Formula & Space group & Case & Theory & Remark & Result \\
\hline
Al substituting for Zr at the 180° domain wall on (100) in ferroelectric orthorhombic (Pca2_1) ZrO$_2$ & - & with the tetragonal pattern reversed and the polar layers in register, charge -1, defect at (0, 0, 0) of the non-polar parent's cell, one defect per 51 Å² of wall, wall moving with oxygen crossing the cation plane & HSE06 on r²SCAN+rVV10 geometries & not checked against measurements & domain-wall propagation barrier in the absence of the defect, at equal wall area 0.079 eV \\
bare W(110) & - & C atom (bonded to H, 2 C and Ru; C-C 1.42 to 1.47 Å, C-Ru 2.17 Å) of intact adsorbed Ru(EtCp)2, coverage 0.88 per nm² & r²SCAN+rVV10 & partly dissociated, with a bond stretched by over 18% & C-H bond distance 1.08 angstrom; height along the surface normal, measured from the adsorbate-free slab's topmost heavy atom 3.4 angstrom \\
hexafluorobutadiene adsorbed on bare amorphous InGaZnO4 & - & undissociated, 0.86 molecules/nm² & r²SCAN+rVV10 & one small patch, and a learned potential made the glass; a bond of the surface opens & shortest bond length between an C atom of the adsorbate and an Ga atom of the surface 2.01 angstrom; shortest bond length between an C atom of the adsorbate and an Zn atom of the surface 1.99 angstrom; shortest bond length between an C atom of the adsorbate and an O atom of the surface 1.32 angstrom; largest C-C bond length change upon adsorption 0.209 angstrom; largest C-F bond length change, adsorbed minus free molecule 0.133 angstrom \\
gas-phase reaction SiH3(NHMe) → SiH3 + NHMe & - & - & PBE0-D3(BJ) & - & d(Si-N) to the leaving ligand in the reactant 1.716 angstrom; overall Wiberg-Mayer bond order between the leaving ligand and the rest of the complex 0.91; relaxed force constant of the breaking bond 408 N/m; atoms-in-molecules (AIM) charge on the leaving ligand in the reactant -0.78 e; vertical electronic dissociation energy (unrelaxed fragments) 404 kJ mol⁻¹ \\
zinc-blende GeSi & F-43m & P on Ge's site, ordered model, charge +1 & DFT-r2SCAN & - & P displacement from the ideal lattice site 0.00 angstrom \\
adsorbed AlCl on Rh(111) & - & - & detailed balance with unit sticking on RPBE//rev-vdW-DF2 & the same calculation in rev-vdW-DF2 missed its lab check on binding energies & log10(k$_{des}$/s⁻¹) at 200 °C -14.0; log10(k$_{des}$/s⁻¹) at 300 °C -8.9; log10(k$_{des}$/s⁻¹) at 400 °C -5.3 \\
adsorbed RuI on Ru(0001) & - & - & optB88-vdW//rev-vdW-DF2 & the same calculation in rev-vdW-DF2 missed its lab check; a pose with a barely broken bond is lower; some starts fell apart, so it may be short-lived & formation energy referenced to solid Ru and gas-phase HI and H$_2$ -0.78 eV \\
Na–Rb pair (neutral atoms, isolated) & - & lowest electronic state found, unrestricted calculation & scalar-relativistic PBE0 & unlike r2SCAN's & net number of unpaired spins at a separation of 0.3 Å 2; net number of unpaired spins at a separation of 0.35 Å 2; net number of unpaired spins at a separation of 0.4 Å 2; net number of unpaired spins at a separation of 0.45 Å 2; net number of unpaired spins at a separation of 0.5 Å 2; net number of unpaired spins at a separation of 0.6 Å 2 \\
Ni/Si-terminated NiSi(111) with an adlayer of Cl atoms & - & supercell area of 1.16 nm² & rev-vdW-DF2 & not checked against measurements & E$_f$ per adsorbate at 0.9 nm⁻² (average, referenced to Cl$_2$(g)) -2.42 eV; E$_f$ per adsorbate at 3.5 nm⁻² (average, referenced to Cl$_2$(g)) -2.29 eV; E$_f$ per adsorbate at 5.2 nm⁻² (average, referenced to Cl$_2$(g)) -2.16 eV; E$_f$ per adsorbate at 6.9 nm⁻² (average, referenced to Cl$_2$(g)) -2.01 eV; E$_f$ per adsorbate at 8.6 nm⁻² (average, referenced to Cl$_2$(g)) -1.85 eV; E$_f$ per adsorbate at 10.4 nm⁻² (average, referenced to Cl$_2$(g)) -1.70 eV \\
low-cristobalite SiO$_2$ (101) facet carrying trimethylsilyloxy groups at 2.4/nm² and OH at 2.4/nm² & - & surface C atom (bonded to 3 H, and to O of the adsorbate; 1.3 Å below the adsorbate-free surface's top heavy atom) beside reacted O2 (turned into CH3O2 (with CH3 from the slab, on Si)), at a coverage of 0.61/nm² & HSE06 ΔSCF on r²SCAN+rVV10 geometries & its lab check passed, but had no case like this; one of several forms of this termination; other products may be lower & carbon 1s ionisation energy referred to the adsorbate-free surface's vacuum level after calibration against a single measured line 291.50 eV \\
the aqueous half-reaction [Sn(OH)5(H2O)]⁻ + 2 H⁺ + 2 e⁻ ⇌ [Sn(OH)3]⁻ + 3 H2O & - & - & ωB97M-V/SMD//B3LYP-D4 with no outer waters & this method missed its lab check; the method's mean absolute error on like measurements is 0.49 V & standard potential E° vs. SHE 0.25 V \\
amorphous 5:1:3 indium-gallium-zinc oxide & - & O atom (bonded to 3 In and 1 Zn; 3.21 Å from the defect) at an O vacancy holding two H (charge 0; as two H on metals; the missing O was bonded to 2 In and 1 Zn; nearest metals In at 2.1 Å, In at 2.1 Å, Zn at 2.2 Å, In at 3.2 Å and Zn at 3.2 Å) & HSE06 on r²SCAN geometries & such values missed their lab check; a learned potential made the glass & C_Q (e²qQ/h) of ¹⁷O 3.35 MHz \\
aqueous [Hf(HPO4)(OH)3(H2O)2]⁻ & - & distorted octahedral, singlet, ligand bound by 1 phosphoryl O, protonated at phosphoryl O; ligand, in any protonation state: phosphate & B3LYP-D4/C-PCM with no outer waters & - & internuclear distance between the most positively charged H and the O bonded to it 0.969 angstrom; ZPE 296.0 kJ mol⁻¹; number of atoms coordinated to Hf 6 \\
gas-phase reaction Zr(MeCp)2Me(OMe) + H2O → Zr(MeCp)Me(OH)(OMe) + MeCpH & - & - & PBE0-D3(BJ) & - & transition-state imaginary wavenumber (magnitude) 954 cm^-1; transition-state O-H bond length (bond being broken) 1.322 angstrom; transition-state Zr-C bond length (bond being broken) 3.773 angstrom; TS C-H bond distance (bond being made) 1.313 angstrom; TS Zr-O bond distance (bond being made) 2.129 angstrom \\
monoclinic hafnium oxide & - & Al$_{Hf}$-H$_{i}$ associate, charge +1, spin 1/2, about C1 symmetry, nucleus: Hf with 7 O at 2.01 to 2.29 Å, 2.13 Å from the atom with the most spin & PBEsol on HSE06 geometries & a lower, rearranged state exists; the isotropic part lacks core polarization & ¹⁷⁷Hf isotropic hyperfine parameter a$_{iso}$ -15.7 MHz; ¹⁷⁷Hf anisotropic hyperfine parameter b (A∥ = a + 2b) -0.71 MHz \\
elementary step CH$_3$CCCCH$_3$* → CH$_3$CCCCH$_2$* + H* at the Al/Rh-terminated (110) surface of RhAl & - & - & harmonic transition-state theory on rev-vdW-DF2 & this method missed its lab check on barriers & base-10 logarithm of the forward reaction rate constant in s⁻¹ at 200 °C 6.1; base-10 logarithm of the forward reaction rate constant in s⁻¹ at 300 °C 7.3; base-10 logarithm of the forward reaction rate constant in s⁻¹ at 400 °C 8.1; log10 of the reverse rate constant in s⁻¹ at 300 °C, per site at unit coverages 5.3 \\
(Zn, Si) co-doped layered hexagonal AlN with 8.33% Zn and 8.33% Si on the cation sites, layers held flat & - & Al$_{40}$Zn$_4$Si$_4$N$_{48}$ SQS supercell, one configuration, coherent with wurtzite (0001) at +2% biaxial strain & DFT-r2SCAN & not checked against measurements & energy referenced to the wurtzite film 321.8 meV per formula unit \\
hydrogen-terminated silicon (111) surface with a single hydrogen atom on every outermost silicon atom & - & ordered monolayer of the alkene C4H8 (Si-H* + R-CH=CH2 → Si-CH2CH2R*, R = ethyl), coverage 3.91 molecules nm⁻², 2 per surface cell & BEEF-vdW on rev-vdW-DF2 geometries & not checked against measurements & average reaction energy per adsorbate (uncoated surface and gas as reference, negative = favourable) -1.27 eV \\
aqueous deprotonation reaction [Ni(HO$_2$)(H$_2$O)$_5$]⁺ → [Ni(HO$_2$)(OH)(H$_2$O)$_4$] + H⁺ & - & ligand, in any protonation state: peroxide & ωB97M-V/SMD//B3LYP-D4 with 12 explicit outer waters & this method missed its lab check; the method's mean absolute error on like measurements is 1.6 log units & dissociation constant (pKa, 25 °C) 8.5; standard Gibbs free energy of reaction at 25 °C 48.4 kJ mol⁻¹ \\
Al & Fm-3m & B-N pair (interstitial B and interstitial N), 108-site supercell & DFT-r2SCAN & - & d(B–N) in the lowest-energy structure found 3.27 angstrom \\
Σ9 (111)/(-1-15)[1-10] asymmetric tilt grain boundary in rock-salt ZrN & - & - & LAK + Landauer transport & the same calculation in r2SCAN missed its lab check on pure metals' clean boundaries & RA product 1.69 fΩ m²; average electron reflection coefficient, incident from the (111) grain 66.8 %; average electron reflection coefficient, incident from the (-1-15) grain 64.3 %; area-normalised Landauer conductance, G/A 0.3869 ×10¹⁵ S/m² \\
SrTiO$_3$-based perovskite alloy with 4 La on the Sr sublattice and 4 Al on the Ti sublattice per 8 formula units & - & single quasirandom supercell relaxed to zero stress, Cc, pseudocubic axes ordered a ≤ b ≤ c & DFT (LDA) & the same calculation in r2SCAN+rVV10 missed its lab check; omits the quantum motion that keeps real SrTiO3 non-polar & frequency of the soft mode polarized along a 182 cm^-1; ω$_{soft}$ (E ∥ b) 152 cm^-1; soft-mode wavenumber along c 152 cm^-1; soft-mode share of the a-axis lattice permittivity 0.25; soft-mode share of the b-axis lattice permittivity 0.20; fractional soft-mode contribution to ε$_{ion}$ along c 0.20 \\
amorphous 5:1:6 indium-gallium-zinc oxide & - & nearest metal to an H on metal at interstitial H (charge -1) & DFT-r2SCAN & such values missed their lab check; a learned potential made the glass; some sites include a lasting rearrangement of the glass; most sites probably have a lower form & mean absolute ⁶⁷Zn NQCC (C_Q) across 9 sites where that atom is Zn 20.0 MHz; smallest magnitude of C_Q = e²qQ/h for ⁶⁷Zn among 9 sites where the species is Zn 9.2 MHz; 9-site maximum of the magnitude of C_Q = eQV_zz/h for Zn-67 where the atom in question is Zn 29.4 MHz; 1σ spread in the magnitude of C_Q(⁶⁷Zn) across 9 Zn sites 7.5 MHz \\
process e⁻ + GaCl$_2$(OH) → GaCl$_2$ + OH⁻ (dissociative attachment, gas phase) & - & - & B2GP-PLYP-D3(BJ)//ωB97X-D3(BJ) & not checked against measurements & thermochemical threshold at 0 K 2.50 eV \\